DFT results

Compound; Space group; Method; Result
FeZn7; Fm-3m; r²SCAN; magnetic moment per atom 0.31 Bohr magnetons per atom
CuMo17N36; R3m; r²SCAN; "shear elastic modulus 189 GPa; elastic modulus 476 GPa"
hexagonal Hf2CBi; P63/mmc; r²SCAN; "D_calc 13.23 g/cm3; formation energy with respect to competing phases 28 meV atom⁻¹; atomisation energy per atom 6.32 eV/atom; N(EF) 0.41 per eV per atom"
monoclinic YBi3Nb12O36; Cm; r2SCANh; formation energy per atom -2.74 eV/atom